compound & symmetry & case & theory & result \\
\hline
orthorhombic MnFe$_{2}$Ni$_{3}$ & #47 & (110) slab, 4.0 Å slab & PBEsol & electronic density of states near the Fermi level (within about 0.2 eV) 0.855 states/eV per atom; spin polarization near E$_{F}$ -56.06 %; maximum local spin moment 3.531 Bohr magnetons \\
orthorhombic tungsten diphosphide & - & (010) slab, 11.1 Å slab & PBEsol & electronic density of states near the Fermi level (within about 0.2 eV) 0.384 states/eV per atom \\